Simulation summary

Within rev-vdW-DF2, the reaction Ru(cymene)(chd)* → Ru(cyclo[CH2CHCHCHCHCH])(cymene)* + H* on Ru(10-15) precovered with 5.9 O per nm² (1.69 nm² cell, chd: 1,3-cyclohexadiene, cymene: p-cymene) (remark: this method missed its lab check on clean surfaces' barriers; the barrier may be far too high, as the path may not begin at the reactant's lowest pose; the layer rearranges into a higher form than its reference, and a lower one may exist; the search may have missed a lower arrangement of the layer; it binds differently on the clean surface) is found to have a ΔE_TS relative to the clean surface (gas-phase reference for both) of 3.03 eV.